| crystal | symmetry | system | functional | remark | result |
|---|---|---|---|---|---|
| Cd2HgMg3Te6 | Cm | -3% uniaxial strain along [100] | HSE06 hybrid DFT | - | volume 34 Å³ per atom |
| Ag8Ni | I4/mmm | - | DFT (PBEsol) | without LO-TO splitting | highest zone-center phonon frequency 176 cm⁻¹ |